First-principles data

Ni₂Si (space group Pnma), 0.2 atomic percent excess nickel by PBEsol + dilute-defect thermodynamics (remark: the same calculation in r2SCAN missed its lab check on diffusion in compounds) => sum of effective vacancy formation and migration energies for Ni vacancy diffusion along b at 300 °C 2.24 eV, sum of effective vacancy formation and migration energies for Si vacancy diffusion along b at 300 °C 2.51 eV, effective activation energy for diffusion along b via the Ni antisite-vacancy pair at 300 °C (formation + migration) 1.64 eV, effective activation energy for diffusion along b via the Si antisite-vacancy pair at 300 °C (formation + migration) 5.57 eV, effective Arrhenius activation energy at 300 °C for interstitial diffusion of Ni along [010], defect formation included 3.35 eV, effective Arrhenius activation energy at 300 °C for interstitial diffusion of Si along [010], defect formation included 5.69 eV